With RPBE//rev-vdW-DF2, we obtain for the reaction Co(iPr-amd)2* → Co(CH3CH(CH2)NC(CH3)NCH(CH3)CH3)(iPr-amd)* + H* on Al/Co-terminated CoAl(110) (iPr-amd: N,N'-diisopropylacetamidinate) (remark: may be bound too weakly, as this method favours another spin) a transition-state energy referenced to the vapour-phase reactant of 2.16 eV.